DFT results

LAK on r2SCAN geometries predicts that an O atom (bonded to 2 In and 2 Zn; 3.02 Å from the defect) at an O vacancy (charge 0; the missing O was bonded to 2 In and 2 Zn; nearest metals In at 1.7 Å, Zn at 2.1 Å, Zn at 2.4 Å, In at 2.6 Å and Zn at 3.2 Å) in amorphous In-Zn mixed oxide with a molar In-to-Zn ratio of 1:2 (remark: such values missed their lab check; a learned potential made the glass; it may ionize in a larger cell; the sign means little, as η is near 1) has a ¹⁷O QCC (C_Q) of -2.24 MHz.
LAK on r2SCAN geometries gives an O atom (bonded to 1 In, 1 Ga and 2 Zn; 2.81 Å from the defect) at an O vacancy with one H 2.8 Å away (charge -1; as H on metal; the missing O was bonded to 4 In; the metals nearest to the vacant site are In at 1.7 Å, In at 2.0 Å, In at 2.2 Å, In at 2.4 Å and Ga at 3.4 Å) in amorphous mixed oxide of indium, gallium and zinc in the atomic proportions 3:2:1 (remark: such values missed their lab check; a learned potential made the glass; it may ionize in a larger cell; metals trap two of the electrons, and in HSE06 such forms are almost never as stable as charge +1) a ¹⁷O QCC (C_Q) of 3.40 MHz.
LAK on r2SCAN geometries predicts that an O atom (bonded to 1 Ga and 3 Zn; 2.93 Å from the defect) at an O vacancy holding one H (charge +1; as H on metal; the missing O was bonded to 1 Ga and 3 Zn; nearest metals Ga at 1.9 Å, Zn at 2.1 Å, Zn at 2.7 Å, Ga at 2.8 Å and Zn at 3.1 Å) in amorphous Ga-Zn mixed oxide with a molar Ga-to-Zn ratio of 1:1 (remark: such values missed their lab check; a learned potential made the glass) has a ¹⁷O QCC (C_Q) of 3.25 MHz.
LAK on r2SCAN geometries predicts that an O atom (bonded to 2 In and 1 Zn; 3.64 Å from the defect) at an O vacancy with one H 2.3 Å away (charge -1; as H on metal; the missing O was bonded to 2 In and 1 Ga; the metals nearest to the vacant site are Ga at 1.4 Å, In at 1.8 Å, In at 2.2 Å, Ga at 3.3 Å and Zn at 3.5 Å) in melt-quenched amorphous InGaZnO4 (quench rate 3 K/ps) (remark: such values missed their lab check; a learned potential made the glass; metals trap two of the electrons, and in HSE06 such forms are almost never as stable as charge +1) has a ¹⁷O QCC (C_Q) of 4.01 MHz.
HSE06 on r2SCAN geometries predicts that an O atom (bonded to 2 Ga and 1 Zn; 3.90 Å from the defect) at an O vacancy holding one H (charge -1; as H on metal; the missing O was bonded to 1 In, 1 Ga and 1 Zn; nearest metals Ga at 1.7 Å, In at 2.0 Å, Zn at 2.2 Å, Ga at 3.2 Å and Ga at 3.7 Å) in amorphous In-Ga-Zn oxide (In:Ga:Zn = 1:4:1) (remark: such values missed their lab check; a learned potential made the glass; metals trap two of the electrons, and in HSE06 such forms are almost never as stable as charge +1) has a ¹⁷O QCC (C_Q) of 6.23 MHz.
LAK on r2SCAN geometries predicts that an O atom (bonded to 1 In and 2 Ga; 2.93 Å from the defect) at an O vacancy (charge +2; the missing O was bonded to 1 In and 2 Ga; nearest metals In at 2.4 Å, Ga at 2.5 Å, Ga at 2.6 Å, Ga at 2.8 Å and Ga at 3.2 Å) in amorphous In-Ga mixed oxide with a molar In-to-Ga ratio of 1:2 (remark: such values missed their lab check; a learned potential made the glass; includes a lasting rearrangement of the glass) has a ¹⁷O QCC (C_Q) of 4.91 MHz.
HSE06 on r2SCAN geometries gives an O atom (bonded to 4 In; to 3 In without the defect; 2.30 Å from the defect) at an O vacancy (charge +2; the missing O was bonded to 3 In and 1 Zn; nearest metals In at 2.3 Å, In at 2.3 Å, In at 2.6 Å, Zn at 2.7 Å and In at 3.3 Å) in amorphous In-Zn oxide (In:Zn = 2:1) (remark: such values missed their lab check; a learned potential made the glass; includes a lasting rearrangement of the glass) a ¹⁷O QCC (C_Q) of 4.05 MHz.
LAK on r2SCAN geometries gives an O atom (bonded to 1 In and 3 Zn at 1.97 to 2.14 Å) in amorphous mixed oxide of indium, gallium and zinc in the atomic proportions 2:1:3 (pristine, quenched model 6) (remark: such values missed their lab check; a learned potential made the glass) a ¹⁷O QCC (C_Q) of 2.59 MHz.
HSE06 on r2SCAN geometries predicts that an O atom (bonded to 2 In and 2 Zn; 3.15 Å from the defect) at two interstitial H from a split H2 (charge 0; as one H on metal and a hydroxyl; the metals nearest to either H are Zn at 1.7 Å, Zn at 1.8 Å, Ga at 2.3 Å, Zn at 2.5 Å and In at 2.7 Å) in amorphous In-Ga-Zn oxide (In:Ga:Zn = 1:3:6) (remark: such values missed their lab check; a learned potential made the glass) has a ¹⁷O QCC (C_Q) of 4.48 MHz.
LAK on r2SCAN geometries gives an O atom (bonded to 2 In and 1 Ga; to 1 In and 2 Ga without the defect; 3.22 Å from the defect) at an O vacancy (charge 0; the missing O was bonded to 2 In and 1 Ga; nearest metals Ga at 1.5 Å, In at 2.4 Å, In at 2.5 Å, Zn at 2.9 Å and Ga at 2.9 Å) in amorphous mixed oxide of indium, gallium and zinc in the atomic proportions 2:3:1 (remark: such values missed their lab check; a learned potential made the glass) a ¹⁷O QCC (C_Q) of 4.98 MHz.
HSE06 on r2SCAN geometries gives an O atom (bonded to 2 Ga and 1 Zn; 3.66 Å from the defect) at an O vacancy (charge 0; the missing O was bonded to 2 Ga and 1 Zn; nearest metals Zn at 1.3 Å, Ga at 1.6 Å, Ga at 2.8 Å, Ga at 3.2 Å and Ga at 3.5 Å) in amorphous Ga-Zn mixed oxide with a molar Ga-to-Zn ratio of 2:1 (remark: such values missed their lab check; a learned potential made the glass; includes a lasting rearrangement of the glass) a ¹⁷O QCC (C_Q) of 5.61 MHz.
r2SCAN meta-GGA gives an O atom (bonded to 4 In; 2.74 Å from the defect) at an O vacancy with one H 3.8 Å away (charge -1; as H on metal; the missing O was bonded to 3 In; the metals nearest to the vacant site are In at 1.8 Å, In at 1.9 Å, In at 2.2 Å, In at 3.5 Å and In at 3.5 Å) in a-In2O3 (remark: such values missed their lab check; a learned potential made the glass; it may ionize in a larger cell; metals trap two of the electrons, and in HSE06 such forms are almost never as stable as charge +1) a ¹⁷O QCC (C_Q) of -2.67 MHz and an electric field gradient asymmetry parameter of 0.39.
HSE06 on r2SCAN geometries gives an O atom (bonded to 1 In, 2 Ga and 1 Zn; 2.83 Å from the defect) at interstitial H (charge -1; as H on metal; nearest metals Ga at 1.5 Å, Zn at 2.3 Å, Ga at 3.1 Å, Ga at 3.2 Å and Ga at 3.2 Å) in amorphous In-Ga-Zn oxide (In:Ga:Zn = 1:2:1) (remark: such values missed their lab check; a learned potential made the glass; usually not the lowest form at this charge; the sign means little, as η is near 1) a ¹⁷O QCC (C_Q) of 1.40 MHz.
r2SCAN meta-GGA gives an O atom (bonded to 4 In; 2.91 Å from the defect) at an O vacancy (charge 0; the missing O was bonded to 3 In; nearest metals In at 1.7 Å, In at 1.8 Å, In at 2.1 Å, In at 3.5 Å and In at 3.8 Å) in amorphous In-Zn oxide (In:Zn = 5:1) (remark: such values missed their lab check; a learned potential made the glass; it may ionize in a larger cell) a ¹⁷O QCC (C_Q) of 4.62 MHz and an electric field gradient asymmetry parameter of 0.25.
HSE06 on r2SCAN geometries gives an O atom (bonded to 3 Ga; 2.88 Å from the defect) at an O vacancy with one H 4.0 Å away (charge +1; as H on metal; the missing O was bonded to 3 Ga; the metals nearest to the vacant site are Ga at 1.7 Å, Ga at 2.1 Å, Ga at 2.4 Å, Ga at 3.0 Å and Ga at 3.4 Å) in amorphous Ga-Zn mixed oxide with a molar Ga-to-Zn ratio of 5:1 (remark: such values missed their lab check; a learned potential made the glass; includes a lasting rearrangement of the glass) a ¹⁷O QCC (C_Q) of 5.85 MHz.
r2SCAN with semicore states predicts that an O atom (bonded to 2 In and 2 Ga at 1.93 to 2.20 Å) in amorphous In-Ga mixed oxide with a molar In-to-Ga ratio of 1:1 (pristine, quenched model 6) (remark: such values missed their lab check; a learned potential made the glass) has a ¹⁷O QCC (C_Q) of -2.32 MHz.